First-principles data

(2×2)-O_hcp/Ru(0001) at θ_O = 0.25, surface Ru atom (bonded to O and 9 Ru, and to Zn of the adsorbate; 1.1 Å below the adsorbate-free surface's top heavy atom; one of 2 alike) beside reacted ZnEt2 (split into C2H5Zn (on Ru) and C2H5 (on Ru)), coverage 0.57 per nm² | PBEsol ΔSCF on r2SCAN+rVV10 geometries (remark: its lab check passed, but had no case like this; other products may be lower) | Ru 3d5/2 core-level binding energy (CLBE, Fermi-level reference, aligned to one measured peak): 280.00 eV | Ru 3d5/2 binding energy shift relative to the substrate peak: 0.01 eV